Computed values

[LAK with a full core hole on r2SCAN geometries] a-In–Ga–Zn–O with cation ratio In:Ga:Zn = 10:1:1, O atom (neighbours Ga at 2.03 Å (which has 5 O), In at 2.11 Å (6 O), In at 2.16 Å (6 O)), 1 eV broadening applied, energies calibrated with the experimental ZnO peak, for defect-free quenched realization 6 after reorganising to a lower-energy structure (remark: not checked against measurements; a learned potential made the glass): peak cross-section of the O K-edge absorption (1st of 5 peaks) = 1.18 Mb, peak cross-section of the O K-edge absorption (2nd of 5 peaks) = 0.62 Mb, peak cross-section of the O K-edge absorption (3rd of 5 peaks) = 0.48 Mb, peak cross-section of the O K-edge absorption (4th of 5 peaks) = 0.51 Mb, peak cross-section of the O K-edge absorption (5th of 5 peaks) = 0.45 Mb
[r2SCAN] α-alumina, (C_O–Si_Al) defect complex, charge 0, C1 symmetry, atom: the defect's Si, with 1 C and 5 O as neighbours: single-atom (Einstein) wavenumber (stiffest axis, with all other atoms held) = 602 cm-1, single-atom (Einstein) wavenumber (middle axis, with all other atoms held) = 463 cm-1, single-atom (Einstein) wavenumber (softest axis, with all other atoms held) = 426 cm-1
[r2SCAN+rVV10] amorphous InGaZnO4 with a surface OH density of 6.9 nm⁻², band of the rock of SiH2 bonded to two O (mixed with the skeletal bend at SiH2 bonded to two O; one mode per cell) at the reacting site after the step O-H* + O-SiH2(NEt2)* → (O)2SiH2* + HNEt2 (earlier: SiH2(NEt2)2 binds at O-H and loses NEt2 as HNEt2), cell area 1.2 nm² (remark: such values missed their lab check in r2SCAN+rVV10; one small patch, and a learned potential made the glass; the product may have lower forms): harmonic wavenumber = 689 cm-1
[rev-vdW-DF2] the reaction HF* → F* + H* on Si-terminated HfSi(210) (axes b < c < a) (remark: this method missed its lab check): activation barrier from the adsorbed reactant = 0.03 eV, energy of the transition state relative to the gas-phase reactant = -0.61 eV